Calculated properties

Crystal, System, Theory, Remark, Result
the reaction Ru(acac)2(CO)2* + O* → Ru(CH3C(O)CHC(CH2)O)(acac)(CO)2* + OH* on Ru(10-11), acac: acetylacetonate, optB88-vdW//rev-vdW-DF2, this method puts whole depositions too far uphill, ΔE_rxn (species adsorbed separately) -0.33 eV
C–SiI2 bond scission in cyclo[CH(SiI2)CHCHCHCH]* giving (Cp)* + SiI2* on Ni/Si-terminated NiSi(010) (lattice axes b < a < c), -, r2SCAN+rVV10//rev-vdW-DF2, not checked against measurements; a bond is so stretched that an adsorbate may be little more than its pieces, ΔE_rxn (species adsorbed separately) -0.37 eV
c-[CCCH2CH2CCHCH2CH2]* + O* → c-[CCCH2CH2CCCH2CH2]* + OH* on Ir(100), -, rev-vdW-DF2, not checked against measurements, ΔE_rxn (species adsorbed separately) -0.59 eV
otherwise saturated H/Si(111) surface, "reaction Br* + H* → HBr(g) (recombinative desorption) at two neighbouring top atoms (Si-Br and Si-H), lateral cell size 1.15 nm²", RPBE//r2SCAN+rVV10, not checked against measurements, ΔE_rxn (to separated products) 2.81 eV; reaction energy excluding product desorption 2.88 eV; energy change on desorption of the product molecule (adsorbed → gas) -0.07 eV
ZrF4* + AlCl3* → AlCl3F* + ZrF3* over Al-terminated ZrAl3(110) in the D0_23 structure, -, optB88-vdW//rev-vdW-DF2, this method puts whole depositions too far uphill, ΔE_rxn (species adsorbed separately) 0.92 eV
the reaction CH2CH(CH2)O* → CH2CH(CH)O* + H* on Pt(111), -, rev-vdW-DF2, not checked against measurements, ΔE_rxn (species adsorbed separately) 0.55 eV
the reaction SiFN(CH3)2* → SiN(CH3)2* + F* on Si/Ti-terminated C54-TiSi2(131) (axes a < b < c), -, optB88-vdW//rev-vdW-DF2, not checked against measurements, ΔE_rxn (species adsorbed separately) -0.63 eV
the reaction TiCl2* → TiCl* + Cl* on Si/Ti-terminated Ti5Si3(0001), -, r2SCAN+rVV10//rev-vdW-DF2, "this method puts whole depositions too far uphill; run without spin, with rev-vdW-DF2's change with spin added; the program warned about an electronic state", ΔE_rxn (species adsorbed separately) -0.51 eV
"SiCl2F(ads) → SiClF(ads) + Cl(ads) on HfSi(210) (Si termination, b < c < a setting)", -, RPBE//rev-vdW-DF2, not checked against measurements, ΔE_rxn (species adsorbed separately) -0.20 eV
the reaction SiH3CH3* → SiH2CH3* + H* on Si-terminated hexagonal MoSi2(10-11), -, optB88-vdW//rev-vdW-DF2, not checked against measurements, ΔE_rxn (species adsorbed separately) -0.87 eV
otherwise clean GaN(10-10), "reaction CH3* + H* → CH4(g) (recombinative desorption) at two bonded surface atoms (B-CH3 and N-H), 1.32 nm² cell", ωB97M-V//r2SCAN+rVV10, not checked against measurements, reaction energy including product desorption 0.55 eV; energy change of reaction up to the adsorbed products 0.25 eV; energy needed to release the adsorbed product into the gas phase 0.30 eV
unpassivated AlN(10-10) surface, "etch step SOCl2(g) → Cl (on 1 Al) + SOCl (on 1 Al and 1 N), with the surface's Al-N formed, and Al-N parted (SOCl2 breaking its S-Cl bond), 0.93 nm² slab model", r2SCAN+rVV10, not checked against measurements; a lower product lies off this path; crowded by its periodic images, ΔE (separated reactants → product) -4.97 eV
the reaction SiH3Cl* → SiH3* + Cl* on Si-terminated IrSi(011) (axes b < a < c) precovered with 4.4 PF3 per nm², 1.57 nm² cell, r2SCAN+rVV10//rev-vdW-DF2, not checked against measurements; an adsorbed state may be short-lived, ΔE_rxn (species adsorbed separately) -0.98 eV
"SiH2Cl2(ads) → SiH2Cl(ads) + Cl(ads) on Si-terminated NiSi2(111), CH2CHCH2-precovered at 5.2 nm⁻²", lateral cell area: 1.15 nm², RPBE//rev-vdW-DF2, not checked against measurements; the surface itself rearranges; the layer has a lower arrangement that the search missed; the search may have missed a lower arrangement of the layer, ΔE_rxn (species adsorbed separately) 0.74 eV
clean rutile SnO2(110) surface, "etch step *OH + *OH → *O + H2O(g) (H2O forming from OH and a neighbouring OH; once the site has reacted with 2 HBr), 1.29 nm² slab model", r2SCAN+rVV10, not checked against measurements; sensitive to the slab's thickness; the initial surface may have a lower form, "ΔEr (final state: separated products) 2.57 eV; reaction energy, products adsorbed (before desorption) 1.66 eV"
"bare cubic TaN(100), distorted", "etch step HBr(g) → Br (on 1 Ta) + H (on 1 N) (HBr splitting its H-Br bond, starting over Ta and N), A = 1.54 nm² per surface cell", RPBE//r2SCAN+rVV10, not checked against measurements; its electronic state is in doubt; the ideal slab's distortion is peculiar to this cell, ΔE_rxn (separated reactants → product) -1.71 eV
(2×2) N-adatom reconstruction of InN(0001) (otherwise H-covered), "reaction C2H5* + H* → C2H6(g) (recombinative desorption) at an adatom and the nearest rest atom (N-C2H5 and In-H), lateral cell area of 1.30 nm²", HSE06-D3(BJ)//r2SCAN+rVV10, not checked against measurements, energy change of reaction up to the adsorbed products 1.59 eV
the reaction Si2H6* + F* → SiH3SiH2* + HF* on Mo(110) precovered with 7.1 F per nm², 1.12 nm² cell, r2SCAN+rVV10//rev-vdW-DF2, "not checked against measurements; the layer rearranges into a higher form than its reference, and a lower one may exist; an adsorbate has partly split; an adsorbed state may be short-lived; it may split as it lands", ΔE_rxn (species adsorbed separately) 1.28 eV
cleavage of CH3O* into CH3* and O* on the Al/Cu-terminated (101) surface of θ-phase CuAl2, -, RPBE//rev-vdW-DF2, not checked against measurements, ΔE_rxn (species adsorbed separately) -0.94 eV
"Ge(111) capped by a monolayer of H, one on each topmost Ge", "etch step (*Ge)GeF3 + H(g) → *Ge• + GeHF3(g) (H• breaking the last Ge-Ge back bond), A = 1.25 nm² per surface cell", HSE06-D3(BJ)//r2SCAN+rVV10 with a CCSD(T) cluster correction, not checked against measurements, "overall reaction energy, separated reactants to separated products -0.74 eV; energy of the adsorbed product state with respect to the separated reactants -1.00 eV; energy of the desorbed gaseous product relative to its adsorbed state 0.26 eV"
the reaction AlH(CH3)2* → Al(CH3)2* + H* on Al/Sc-terminated Al3Sc(111) precovered with 8.6 Br per nm², 1.16 nm² cell, rev-vdW-DF2, "this method puts whole depositions too far uphill; the layer rearranges into a higher form than its reference, and a lower one may exist; an adsorbed state may be short-lived", ΔE_rxn (species adsorbed separately) -0.61 eV
reaction Si2H6* → SiH3SiH2* + H* on Si-terminated tetragonal WSi2(112) precovered with 4.0 N(CH3)2 per nm², lateral cell area: 1.24 nm², rev-vdW-DF2, not checked against measurements, ΔE_rxn (species adsorbed separately) -0.69 eV
clean InP(110) surface, "reaction Sb (adatom) + P (top layer) → Sb (top layer) + P (adatom) (an adatom's exchange into the top layer), lateral cell area of 1.47 nm²", rev-vdW-DF2//r2SCAN+rVV10, not checked against measurements, reaction energy 0.53 eV
reaction cyclo[C(CC)CCHCHCH]* → CCHCHCHCCC* on Al/Ru-terminated RuAl(110), -, rev-vdW-DF2, not checked against measurements, ΔE_rxn (species adsorbed separately) 0.16 eV